crystal & case & functional & remark & Bader charge of O (ground state) [e] & Bader charge of O (with the core hole, counting its charge) [e] \\
\hline
hydroxylated m-HfO2(-111) slab with 2.3 singly coordinated and 2.3 bridge-bonded OH groups per nm² of surface & surface O atom (bonded to 2 Hf, and to Ga of the adsorbate; 0.7 Å below the adsorbate-free surface's top heavy atom) beside the adsorbed product of the step O-H* + O-Ga(OH)2* → (O)2Ga(OH)* + H2O (earlier: GaMe3 binds at O-H and loses Me as CH4, then H2O replaces the grafted group's Me with OH, releasing CH4 (twice)), adsorbed at an areal density of 0.76/nm² & r2SCAN on r2SCAN+rVV10 geometries & the product may have lower forms & -1.27 & -0.77 \\